First-principles data

* V$_{3}$Si/Si(001) Schottky junction, with Zn segregation: DFT-r2SCAN interface energy 1.14 J/m²
* PdSn4 on ZnS(110): DFT-r2SCAN interface energy 0.76 J/m²
* Ta$_{5}$Si$_{3}$/Si(001) Schottky junction, with O segregation: DFT-r2SCAN interface energy 0.79 J/m²
* Ti$_{3}$Rh$_{5}$/Si(110) Schottky junction: DFT-r2SCAN interface energy -0.55 J/m²
* Hf3Ge2 on O-terminated diamond(001): DFT-r2SCAN interface energy -4.69 J/m²
* CoSi/ZnS(110) Schottky junction: DFT-r2SCAN interface energy 2.12 J/m²
* YGa$_{6}$/H-terminated diamond(001) Schottky junction: DFT-r2SCAN interface energy 1.58 J/m²
* ErH₂/c-BN(110) Schottky junction: DFT-r2SCAN interface energy 2.83 J/m²
* Cu$_{2}$Sb/β-Ga$_{2}$O$_{3}$(001) Schottky junction: DFT-r2SCAN interface energy 1.44 J/m²
* NiSi$_{2}$/AlGaN$_{2}$(0001) Schottky junction: DFT-r2SCAN interface energy 1.30 J/m²
* Au3Cu on diamond(001): DFT-r2SCAN interface energy 4.72 J/m²
* VSi$_{2}$/AlN(0001) Schottky junction: DFT-r2SCAN interface energy 2.61 J/m²
* copper–vanadium interface: DFT-r2SCAN interface energy 0.60 J/m², work of separation 3.613 J/m²
* Pt$_{3}$In/Cd$_{2}$SeTe(110) Schottky junction: DFT-r2SCAN interface energy 0.75 J/m²
* RhTe/Si(001) Schottky junction: DFT-r2SCAN interface energy -0.25 J/m²
* TaAl3 on AlGaN2(000-1): DFT-r2SCAN interface energy 0.61 J/m²